Crystal, Space group, Functional, Result
Sr₂MgIr₂Ga, No. 72, DFT (r2SCAN), mean atoms-in-molecules (AIM) basin volume for Sr 20.6 Å^3; mean atoms-in-molecules (AIM) basin volume for Mg 6.3 Å^3; mean atoms-in-molecules (AIM) basin volume for Ir 38.0 Å^3; mean atoms-in-molecules (AIM) basin volume for Ga 14.7 Å^3
SrCu₇F₁₂, No. 204, DFT (r2SCAN), magnetic moment per atom 0.15 μB per atom
Zr2CSe, R3m, DFT (r2SCAN), wavelength at the reflectance minimum 460 nm; reflectivity at the dip 33 %
CdTaO₃F, No. 11, r²SCAN shifted to the HSE06 gap, zero-frequency electronic refractive index 1.89; ε_inf 3.56; refractive index at a wavelength of 589 nm 1.92; Δn(λ → ∞) 0.122; birefringence at a wavelength of 589 nm 0.129; Abbe's number 40
ScNiIn₂, No. 139, DFT (r2SCAN), average QTAIM charge of Sc 1.47 e; average QTAIM charge of Ni -0.82 e; average QTAIM charge of In -0.32 e
Ba₄RhAg, No. 15, r²SCAN+rVV10, elastic tensor component C44 1.1 GPa; elastic tensor component C55 14.9 GPa; elastic tensor component C66 6.1 GPa; elastic tensor component C15 -0.4 GPa; elastic tensor component C25 -2.7 GPa; elastic tensor component C35 -3.9 GPa
Ca₃Ni₇In₂, No. 166, DFT (r2SCAN), density of states at the Fermi level 0.77 per eV per atom
CsBa₂Cr₂F₁₁, No. 139, r²SCAN+U, principal EFG component Vzz at the Cs site -5.23 ×10²¹ V/m²; asymmetry parameter of the electric field gradient at Cs 0.00; abs(CQ) for Cs 0.434 MHz; highest-frequency Cs NQR line 0.093 MHz; principal EFG component Vzz at the Ba site -1.41 ×10²¹ V/m²; asymmetry parameter of the electric field gradient at Ba 0.00